First-principles data

PtAg, (110)-oriented film, ~8 Å slab cut parallel to {100} of the cubic parent structure, with Cu occupying the outermost Ag sites / DFT (r2SCAN) / calculated band gap: 0.00 eV
Ti3V2N4 in C2/m, (110) surface plane, 11.1 Å thick film / hybrid DFT (HSE06) / calculated band gap: 0.00 eV